DFT results

EV93 gives an In3 Mg2(101̄1) slab [R3̄m] (11.5 Å film) a N(E) within ~0.2 eV of E_F of 0.428 states/eV per atom. PBEsol gives the (11-20) surface of RuCo3 [P-6m2] (6.4 Å film) a N(E) within ~0.2 eV of E_F of 1.309 states/eV per atom, a near-E_F spin polarization of -37.23 % and a largest local spin magnetic moment μ_spin of 1.891 μ_B. HSE12s predicts that an Al2 Cu1 Ga1 Ir2 Ti3(010) slab [Amm2] (12.4 Å film) has a N(E) within ~0.2 eV of E_F of 0.482 states/eV per atom. r²SCAN+rVV10 predicts that an Al1 Mn1(110) slab [Pm3̄m] (18.5 Å film) has a N(E) within ~0.2 eV of E_F of 0.492 states/eV per atom, a near-E_F spin polarization of -34.53 % and a largest local spin magnetic moment μ_spin of 3.891 μ_B.